Calculated properties

1. InSb [F-43m], in tension along [110], other stresses relaxed: r2SCAN In-Sb bond length (most elongated bond of this type) under a tensile strain of 12.5% 2.962 angstrom, In-Sb bond length (most elongated bond of this type) under a tensile strain of 15% 2.990 angstrom, In-Sb bond length (most elongated bond of this type) under a tensile strain of 17.5% 3.019 angstrom, In-Sb bond length (most elongated bond of this type) under a tensile strain of 20% 3.047 angstrom, In-Sb bond length (most elongated bond of this type) under a tensile strain of 22.5% 3.066 angstrom, In-Sb bond length (most elongated bond of this type) under a tensile strain of 23.8% 3.075 angstrom